{"formula": "Si(100)-(2×1), with one NH2 and one H on each dimer, and every NH2 on the same side of the row", "case": "band of the symmetric Si-C stretch of CH3 bonded to Si (mixed with the bend of NH bonded to two Si; one mode per cell) at the reacting site after the step N-H* + SiMe3(NMe2) → N-SiMe3* + HNMe2, 1.2 nm² cell", "xc": "rev-vdW-DF2", "remark": "the product may have lower forms", "harmonic wavenumber [cm-1]": 581}
{"formula": "atomic Cl adsorbed on a free monolayer of MoS2, with one top S in 16 missing", "case": "coverage 0.72 per nm²", "xc": "RPBE-D3//r2SCAN+rVV10", "remark": "not checked against measurements", "adsorption energy (negative if bound) [eV]": -2.85, "adsorption energy (against half a free Cl2 molecule) [eV]": -1.56}
{"formula": "yttrium-doped wurtzite Ga0.75Sc0.25N (16.7% of cation sites)", "case": "stress-free, one quasi-random Ga28Sc12Y8N48 cell, uniform polarization reversal through the layered hexagonal structure", "xc": "r2SCAN meta-GGA", "spontaneous polarization (half the charge switched along c) [μC/cm²]": 103.8}
{"formula": "hexagonal Co", "sg": "#194", "case": "self-supporting film (orientation (0001), thickness 2.97 nm), 15 atomic layers, 300 K, current along [11-20], by projection on atomic spheres", "xc": "DFT (PBEsol)", "share of the ballistic conductance carried by surface states (over 75% of their weight within 5 Å of the surface) [%]": 5}
{"formula": "TaSi2", "sg": "P6222", "case": "randomly placed interstitial O atoms, 12.2 per 100 lattice sites", "xc": "r2SCAN on PBEsol geometries", "remark": "the interstitials may not be on their most stable site", "rough share of the projected density of states at the Fermi level (on Ta) [%]": 80, "rough share of the projected density of states at the Fermi level (on Si) [%]": 16, "rough share of the projected density of states at the Fermi level (on O) [%]": 4}
{"formula": "TiN", "sg": "Fm-3m", "case": "Cu on Ti's site at the coherent twin boundary through the cations on (111)", "xc": "PBEsol on r2SCAN geometries", "remark": "not checked against measurements; the reference site may not be converged", "segregation energy (on the site nearest the fault plane, negative if bound) [eV]": 0.233, "segregation energy (on the lowest site near the fault, negative if bound) [eV]": 0.025}
{"formula": "OH⁻-induced Si–C bond scission in Si(OSiH3)3–CH3 (low-k OSG cluster model) in aqueous solution", "case": "3 further explicit waters, etchant at 1 mol/L, associative path", "xc": "ωB97M-V/SMD//B3LYP-D4", "remark": "this method missed its lab check", "electronic energy of the reactant complex relative to the separated reactants [kJ/mol]": -28.4, "electronic energy of the first transition state relative to the separated reactants (Si-O forms) [kJ/mol]": -16.1, "electronic energy of the intermediate relative to the separated reactants (adduct) [kJ/mol]": -63.1, "electronic energy of the second transition state relative to the separated reactants (Si-C breaks and H transfer) [kJ/mol]": 61.7, "electronic energy of the product complex relative to the separated reactants [kJ/mol]": -161.8}
{"formula": "wurtzite AlN with Lu on 4.17% of the cation sites", "case": "stress-free, one quasi-random Al46Lu2N48 cell", "xc": "r2SCAN+rVV10", "remark": "not checked against measurements", "lattice constant a [Å]": 3.129, "lattice constant c [Å]": 4.996}
{"formula": "bare Cu(111)", "case": "ordered monolayer of the thiol C12H10S (R-SH → RS* + ½ H2, R = biphenyl-4-yl), 3.64 molecules per nm², 1 per cell", "xc": "r2SCAN+rVV10 on rev-vdW-DF2 geometries", "remark": "not checked against measurements; without the metal adatoms that real thiolates bind", "reaction energy per molecule (from the uncoated surface and the gas, negative if favourable) [eV]": -2.01}
{"formula": "cubic RuAl", "sg": "#221", "case": "self-supporting film (orientation (110), thickness 1.9 nm), 9 atomic layers, 300 K, current along [1-10]", "xc": "PBEsol on rescaled r2SCAN geometries", "remark": "not checked against measurements; functionals differ widely on its moments", "ballistic conductance per width (Fermi level shifted by -0.2 eV) [G₀/nm]": 24.8, "ballistic conductance per width (Fermi level shifted by -0.1 eV) [G₀/nm]": 23.8, "ballistic conductance per width (Fermi level shifted by +0.1 eV) [G₀/nm]": 20.6, "ballistic conductance per width (Fermi level shifted by +0.2 eV) [G₀/nm]": 17.4}
{"formula": "O_i in a-In-Ga-Zn-O (In:Ga:Zn = 4:1:1)", "case": "at a site where it rests at charge 0 as a peroxide ion, with O bonded to In at 2.12 Å, In at 2.29 Å, and O bonded to Ga at 2.07 Å, In at 2.17 Å, In at 2.49 Å, Fermi level at the conduction band minimum, against ½O2", "xc": "HSE06 (relaxed in HSE06)", "remark": "a learned potential made the glass; not checked against measurements, and a related check on crystals missed; one site in one model", "formation energy (charge 0) [eV]": 0.73, "formation energy (charge -1) [eV]": 0.17}
{"formula": "O substituted for one Ta atom 3.3 Å beneath the N-terminated (10-11) surface of ε-TaN", "case": "O relaxes off the site", "xc": "BEEF-vdW on rescaled rev-vdW-DF2 geometries", "remark": "the same calculation in rev-vdW-DF2 missed its lab check on pure metals; metastable, as the impurity lies over 1 eV lower away from the site", "substitution energy (O taken from gaseous H2O minus H2, Ta returned to solid Ta) [eV]": 4.02}
{"formula": "clean ruthenium (0001) surface", "case": "reaction HfCp(NMe2)3 → Hf(C5H5)(NMe2)2* + NMe2* (HfCp(NMe2)3 = (cyclopentadienyl)tris(dimethylamido)hafnium) at a full inhibitor layer of aniline (bound by aniline → C6H6N* + ½ H2; 1.9 per nm²), 1.57 nm² cell", "xc": "optB88-vdW//r2SCAN+rVV10", "remark": "not checked against measurements; an unconfirmed saddle", "transition-state energy (relative to the separated reactants) [eV]": 1.26, "activation barrier (from the adsorbed state) [eV]": 2.50, "shift of the transition-state energy by the inhibitor (inhibited less uninhibited surface, each at its best site) [eV]": 2.97}
{"formula": "acetic acid adsorbed on hydroxylated bixbyite In2O3(111), with 3.4 bridging OH per nm²", "case": "coverage 0.56 per nm², intact", "xc": "r2SCAN+rVV10", "remark": "not checked against measurements; at best metastable, as a reacted form is lower in r2SCAN+rVV10", "adsorption energy (negative if bound) [eV]": -1.11}
{"formula": "rhombohedral Sb2Te3", "sg": "R-3m", "case": "interstitial H", "xc": "HSE06 hybrid DFT", "remark": "a lower state may be missing; a charge may not be stable; a further charge may be stable; this method missed its lab check", "highest stable charge [e]": 1, "lowest stable charge [e]": -1}
{"formula": "La replacing Si in the Ru(0001) / a-SiO2 / Ru(0001) stack with 1.1 O atoms per nm² in excess", "case": "8.6 Å from the electrode's outer plane at interface 1, in the amorphous SiO2, at a site bonded to 4 O, 10.5×10¹³ per cm²", "xc": "r2SCAN meta-GGA", "remark": "one site in one model; a lone defect's would differ; not checked against measurements", "formation energy at the electrode's Fermi level (against double hcp La and Si) [eV]": 0.38}
{"formula": "OH-terminated α-Al2O3(0001) with 15.3 bridging OH nm⁻²", "case": "band of the bend of OH bonded to two Al (the lower in wavenumber of 2 such; 2 modes per cell) at the reacting site before the step O-H* + SiH2Cl2 → O-SiH2Cl* + HCl, 1.4 nm² cell", "xc": "r2SCAN+rVV10", "remark": "such values missed their lab check in r2SCAN+rVV10; less sure, as it couples to atoms that were held", "harmonic wavenumber (intensity-weighted mean) [cm-1]": 794, "harmonic wavenumber with D in place of H [cm-1]": 629}
{"formula": "Cr + Hf system (two neutral atoms in free space)", "case": "lowest electronic state found, spin-unrestricted", "xc": "scalar-relativistic ωB97M-V", "remark": "unlike r2SCAN's", "net number of unpaired spins (0.3 Å apart)": 0.00, "net number of unpaired spins (0.35 Å apart)": 0.00}
{"formula": "an O vacancy holding two H in amorphous In-Zn oxide (In:Zn = 1:5)", "xc": "HSE06 hybrid DFT", "remark": "a learned potential made the glass; not checked against measurements", "standard deviation over sites of the reaction energy per H of filling the vacancy from H2 gas (charge 0 when empty and 0 when filled, Fermi level at the conduction band minimum) [eV]": 0.14, "standard deviation over sites of the reaction energy per H of filling the vacancy from H2 gas (charge +2 when empty and 0 when filled, Fermi level at the conduction band minimum) [eV]": 0.20}
{"formula": "electron-attachment-induced cleavage of vapor-phase CuFCl into neutral CuCl and the atomic fluorine anion", "xc": "B2GP-PLYP-D3(BJ)//ωB97X-D3(BJ)", "remark": "not checked against measurements", "thermochemical threshold energy at 0 K [eV]": -0.52}
{"formula": "dissociation of adsorbed SiH3SiH2SiH2 into adsorbed SiH3SiH2 and SiH2 on the Si-terminated (112) surface of tetragonal MoSi2", "xc": "RPBE//rev-vdW-DF2", "remark": "not checked against measurements", "reaction energy (each species adsorbed separately) [eV]": -0.42}
{"formula": "gas-phase dissociation Ru(allyl)Cl(CO)3 → Ru(allyl)Cl(CO)2 + CO", "xc": "B2GP-PLYP-D3(BJ)//ωB97X-D3(BJ)", "remark": "not checked against measurements", "bond dissociation energy at 0 K [eV]": 1.61}
{"formula": "a regular C-C bond with added F near the interface of SiO2 on the polar faces of 4H-SiC (model 4)", "case": "1.1 Å into the 4H-SiC from interface 1, the Si face, (0001), of 4H-SiC against SiO2", "xc": "HSE06 hybrid DFT", "remark": "one site in one model; the passivant doesn't stay bonded at the defect; not checked against measurements", "binding energy (positive if bound) relative to a free F atom (charge -1 before and after) [eV]": 5.36, "binding energy (positive if bound) relative to a free F atom (Fermi level at mid-gap of 4H-SiC) [eV]": 2.58, "binding energy (positive if bound) relative to a free F atom (Fermi level at the CBM of 4H-SiC) [eV]": 4.15}
{"formula": "reaction Sn(SiH3)(g) + e⁻ → Sn(g) + SiH3⁺(g) + 2e⁻", "xc": "B2GP-PLYP-D3(BJ)//ωB97X-D3(BJ)", "remark": "not checked against measurements; an atom's spin-orbit lowering may be too small", "thermochemical threshold energy at 0 K [eV]": 10.19}